Calculated properties

MACE-MPA-0 (machine-learned potential) run on Ti3GeO8 [Cmmm], -2.4% (010) biaxial strain finished: E_strain = 22.05 meV per atom, mean in-plane stress (negative in compression) = -14.88 GPa
GGA-PBE run on RbAgO [I4/mmm], -1.5% (001) biaxial strain finished: electron effective mass m* = 0.55 m_e
GGA-PBEsol run on HfTi2SiO8 [Pmmm], pressurized to 7.5 GPa finished: harmonic mean of the directional hole effective masses = 2.160 m_e
AM05 run on MoPt5 [Cm], +3% (001) biaxial strain finished: DOS near E_F (about ±0.2 eV) = 0.934 states/eV per atom
LDA run on Hg3S2Te [P3m1] finished: ΔH_f = -0.2 eV atom⁻¹
GGA-PBE run on CdIn2GeO6 [P-6m2] (remark: doubtful: it includes the strain energy of another functional's geometry) finished: ΔH_f = -1.3 eV atom⁻¹
GGA-PBE run on Ge3C [P3m1], -1.6% biaxial strain in the (0001) plane finished: ε_⊥ (normal to the (0001) plane) = 0.669 %
GFN1-xTB (tight binding) run on Zr2SSe3 [P3m1] (remark: doubtful: it relaxed to a cell whose proportions differ from the given one's by over 8%) finished: elastic tensor component C33 = 55.53 GPa, elastic tensor component C44 = 7.77 GPa
r²SCAN run on HfRhGe [P-62m], under biaxial strain of +2% in the (0001) plane, other dimensions fixed (remark: doubtful) finished: E_strain = 15.34 meV per atom
GGA-PBE run on CaTiO3 [R-3] (remark: doubtful) finished: electron effective mass m* = 2.82 m_e
GGA-PBEsol run on MgLa2TiO6 [P2_1/c], shear strain of +0.75% between the [010] and [100] directions finished: calculated bandgap energy = 3.2 eV
optB88-vdW run on Hf3TiN4 [I4/mmm], +2.4% biaxial strain in the (001) plane, other dimensions held finished: calculated bandgap energy = 0.0 eV
GGA-PBE run on CoNiGeSi [P2_1] finished: cell length a = 4.562 Å, b = 4.585 Å, unit cell dimension c = 4.581 Å, mass density = 7.569 g/cm^3, average nearest-neighbor distance ⟨d_NN⟩ = 2.352 Å, cell angle beta (conventional cell) = 90.94 deg
GGA-PBE run on MoTe2, ultrathin sheet, uniaxial strain of +1.5% in the sheet plane, transverse to the shortest primitive vector finished: DOS near E_F (about ±0.2 eV) = 0.248 states/eV per atom, E_strain = 1.264 meV per atom, σ_2D (uniaxial, tensile positive) = 0.835 N/m
PET-MAD-S 1.6 (machine-learned potential) run on CuInSn2P4 [I-4], uniaxial strain ε = +2.4% along [001] finished: volume per atom = 24 Å³ per atom
PET-OMAD-S (machine-learned potential) run on Sn2CdSe3 [P-3m1] finished: frequency of the lowest Γ-point optical mode (negative values denote imaginary frequencies) = 59.30 cm-1
r2SCAN+D3(BJ) run on AsSI [Pnma], -2% (001) biaxial strain finished: volume per atom = 27 Å³ per atom
HSE06@PBE run on Li2TaOF5 [P3_1] finished: calculated bandgap energy = 6.8 eV
GGA-PBE run on PtNiGeSi [Pmn2_1], +2.4% (100) biaxial strain finished: E_strain = 9.179 meV per atom, mean in-plane stress (negative in compression) = 3.793 GPa
PET-OMAD-S (machine-learned potential) run on SiGe [Imm2], +0.5% (010) biaxial strain finished: E_strain = 0.520 meV per atom, mean in-plane stress (negative in compression) = 0.791 GPa
GGA-PBEsol run on GaAl2 [P-3m1] finished: volume per atom = 17 Å³ per atom
GGA-PBE run on Hf3GeO8 [P-43m], -2% biaxial strain in the (111) plane finished: E_strain = 9.052 meV per atom, mean in-plane stress (negative in compression) = -6.540 GPa
LDA run on InAl3N4 [P3m1] finished: electron effective mass m* = 0.27 m_e
PBE+U run on Sr2VTaO6 [I4/m] finished: ΔH_f = -3.3 eV atom⁻¹